Calculated properties

## m-hafnia, (H$_\text{i}$ + N$_\text{i}$) complex, charge +1, spin 1/2, about C1 symmetry, nucleus: N with 1 H at 1.05 Å, 1 O at 1.35 Å and 4 Hf at 2.18 to 2.83 Å, part of the defect and with the most spin
r2SCAN on HSE06 geometries results
remark: this charge is never the stable one
∫(ρ↑ − ρ↓) dV over the atom's Voronoi cell: 0.613 electrons